Crystal	Space group	System	Functional	Result	lab value
rhombohedral Br<sub>2</sub>FrK	#166	-	r2SCAN+D3(BJ)	volume per atom 42 Å^3/atom	-
tetragonal Bi<sub>2</sub>GaIn	#115	in the InGaSb<sub>2</sub> lattice	DFT-HSE06	calculated E<sub>gap</sub> 0.0 eV	-
monoclinic HgTe<sub>3</sub>Zn<sub>2</sub>	#5	-	DFT-r2SCAN	calculated E<sub>g</sub>^dir 1.113 eV	-
orthorhombic CuHfNiRh	#47	-	MACE-MPA-0 (machine-learned potential)	lowest q = 0 optical phonon frequency ν<sub>opt</sub> (minus sign if imaginary) 124.8 1/cm	-
monoclinic Ag<sub>4</sub>CsKRb<sub>2</sub>S<sub>4</sub>	#12	(100) in-plane biaxial strain of +2%	HISS	calculated E<sub>gap</sub> 1.8 eV	-
Ba2TiSnO6	Fm-3m	at 1.5 GPa	BLYP	calculated E<sub>gap</sub> 2.2 eV	-
cubic Ir<sub>4</sub>Pb<sub>5</sub>Sn<sub>3</sub>	#215	-	DFT-r2SCAN	theoretical density 12.83 g/cm³; average nearest-neighbour interatomic distance 2.803 angstrom; unit cell dimension a 6.540 angstrom; mean bond length at the Sn site for 4-fold coordination 2.804 angstrom; mean bond length at the Pb site for 4-fold coordination 2.850 angstrom	-
cubic Cl<sub>6</sub>Cs<sub>2</sub>RbRh	#225	[110]–[001] shear strain: +1.5%	PET-OMAD-S+D3(BJ) (machine-learned potential)	strain-induced change in total energy 0.073 meV/atom; shear stress τ 0.058 GPa	-
B20 MnSi	#198	(001) in-plane biaxial strain of +2.25%	AM05+SOC	DOS within ~0.2 eV of E<sub>F</sub> 0.809 states/eV per atom; largest atomic spin magnetic moment 1.060 μB; maximum absolute local orbital moment 0.026 μB	unstrained MnSi (B20, P213): ordered moment 0.4 μB (for Mn, approximate, low-temperature helical phase)
monoclinic ClISb<sub>2</sub>Se<sub>2</sub>	#12	-	vdW-DF-cx	directional harmonic mean hole mass ⟨1/m<sub>h</sub>*⟩⁻¹ 0.841 m_0	-
monoclinic Al<sub>3</sub>Ti<sub>2</sub>	#12	-	DFT-HSE06	volume per atom 16 Å^3/atom	-
trigonal K<sub>6</sub>O<sub>2</sub>Se	#162	-	DFT-PBEsol	CBM effective mass 0.36 m_0	-